Calculated properties

## CaTiVO5 in Pmn21
r2SCAN results
volumetric mass density: 3.60 g/cm3
formation energy with respect to competing phases: 7 meV atom⁻¹
cohesive energy (E_coh): 6.36 eV atom⁻¹

## orthorhombic FeMnNaH₇ in Imm2
PBE results
volumetric mass density: 2.97 g/cm3
formation energy with respect to competing phases: 164 meV atom⁻¹
cohesive energy (E_coh): 2.47 eV atom⁻¹
total DOS at the Fermi energy: 0.01 per eV per atom

## tetragonal Mn₅Ge₃N₈ in P4̄
r2SCAN results
formation enthalpy: -0.4 eV atom⁻¹

## monoclinic FeMgNaF₆ in Pm
r2SCAN+U results
formation enthalpy: -3.1 eV atom⁻¹